Simulation summary

V5GaAl2, (100) film, about 9 Å thick ({110} on the underlying tetragonal axes), with Zn for the outermost Al by DFT (r2SCAN) -> density of states within about 0.2 eV of the Fermi level 0.801 states/eV per atom
Sr2Ir2Si (C2/c) by DFT (r2SCAN) -> computed band gap 0.0 eV